Calculated properties

crystal & functional & V_T [V] & decimal logarithm of the gate-oxide leakage current density [A/cm²] & Q_ch/q [10¹²/cm²] & effective work function (EWF) [eV] & work of separation [J/m²] \\
\hline
TaC electrode on a bilayer dielectric of 1.8-nm-thick HfO2 and 0.5-nm-thick SiO2 with 3 carbon atom(s) in the oxygen plane and 4 hafnium atom(s) in the contact plane & PBE & 0.350 & -2.91 & 6.31 & 4.54 & 8.32 \\